Calculated properties

DFT-r2SCAN gives K2TeBr4I2 (C2/m, no. 12) (remark: without LO-TO splitting) a top zone-centre optical mode of 184 cm^-1. DFT-PBEsol gives MgZn2S2Se (P3m1) (-0.5% biaxial strain in the (0001) plane) (remark: without LO-TO splitting) a top zone-centre optical mode of 359 cm^-1.